Calculated properties

Formula & Space group & System & Method & Result & measured \\
\hline
rhombohedral indium aluminum oxide InAlO3 & R3c & (0001) in-plane biaxial strain of +2% & GGA-PBEsol & lattice constant a 5.253 Å; lattice constant c 13.15 Å; density 6.018 g/cm³; mean distance to the nearest neighbour 1.957 Å; shortest distance from In to its first shell of neighbours 2.128 Å; longest distance from In to its first shell of neighbours 2.303 Å & - \\
rutile TiO2 & - & (001) in-plane biaxial strain of +1.5% & GGA-PBEsol & lattice constant a 4.660 Å; lattice constant c 2.912 Å; density 4.194 g/cm³; mean distance to the nearest neighbour 1.941 Å; shortest distance from Ti to its first shell of neighbours 1.941 Å; longest distance from Ti to its first shell of neighbours 2.012 Å & unstrained TiO2 (rutile, P42/mnm): a = 4.593, c = 2.961 Å, density 4.2 g/cm³ (specific gravity) \\
tetragonal gallium indium aluminum nitride GaInAl2N4 & P4/mmm & 4 GPa & GGA-PBEsol & lattice constant a 3.023 Å; lattice constant c 8.481 Å; density 6.312 g/cm³; mean distance to the nearest neighbour 2.030 Å; shortest distance from N to its first shell of neighbours 1.993 Å; longest distance from N to its first shell of neighbours 2.247 Å & - \\
orthorhombic Te3O4 & Pmmm & 8 GPa & PBE+D3(BJ) & lattice constant a 5.333 Å; lattice constant b 6.015 Å; lattice constant c 8.243 Å; density 5.612 g/cm³; mean distance to the nearest neighbour 2.055 Å; shortest distance from Te to its first shell of neighbours 1.969 Å & - \\